DFT-HSE06 run on Mg2ZnO3 in Cmmm, (010) surface, 12.7 Å film finished: ionisation energy = 5.2 eV
r²SCAN+D3(BJ) run on Hg2ZnO3 (mercury zinc oxide) in Cmc2_1, orthorhombic, (100) surface plane, 15.8 Å thick film finished: ionisation energy = 5.4 eV
TASK run on NaAgC2 (sodium silver carbide) in P4/mmm, tetragonal, (110) surface plane, 13.1 Å thick film finished: ionisation energy = 5.4 eV
r²SCAN+D3(BJ)+SOC run on CdClI in P2_1/m, monoclinic, ultrathin sheet, thickness of 2 layers finished: ionisation energy = 6.5 eV
DFT-r2SCAN run on Cd2Mn3O8 (cadmium manganese oxide) in C2/m, monoclinic, (110) surface plane, 5.0 Å thick film (remark: not the ground state) finished: ionisation energy = 5.7 eV
DFT-HSE06 run on strontium hexafluorotitanate (SrTiF6), (110) thin film, ~9 Å thick, indexed on the ordered crystal's axes finished: ionisation energy = 9.5 eV
DFT-r2SCAN run on CuBiS2 in R-3m, (11-20) surface, 8.3 Å film finished: ionisation energy = 5.1 eV
DFT-HSE06 run on InAlO3 (indium aluminum oxide) in R3c, rhombohedral, (11-20) surface plane, 10.3 Å thick film finished: ionisation energy = 7.6 eV